Calculated properties

formula & case & theory & remark & desorption energy of the volatile etch product [eV] \\
\hline
β-phase ZrF$_4$($\bar{1}$11) & reaction Zr(NMe2)* + 3 F* → Zr vacancy + ZrF3(NMe2)(g) at a top Zr atom (originally bonded to 6 F), 1.80 nm² cell & r2SCAN+rVV10 & not checked against measurements & 3.08 \\
fluorinated α-phase Al$_2$O$_3$(0001) with 15.3 F per square nanometre & reaction Al(Me2amd)2* + F* → Al vacancy + AlF(Me2amd)2(g) (Me2amd = N,N'-dimethylacetamidinate) at a top Al atom (originally bonded to 3 O and 3 F), 1.37 nm² cell & RPBE//r2SCAN+rVV10 & not checked against measurements & 0.14 \\